DFT results

- Rh(111) (clean surface), surface Rh atom (bonded to H and 9 Rh, and to N of the adsorbate; 0.2 Å above the adsorbate-free surface's top heavy atom) beside the adsorbed product of the step NH3 → NH2* + H* (NH3 dissociates at a bond to H), coverage 1.01 per nm²: PBEsol ΔSCF on r²SCAN+rVV10 geometries (remark: the product may have lower forms) core-level Rh 3d5/2 binding energy (from the Fermi level, calibrated to one measured line) 307.17 eV, core-level Rh 3d5/2 binding-energy shift (relative to the substrate's own line) -0.05 eV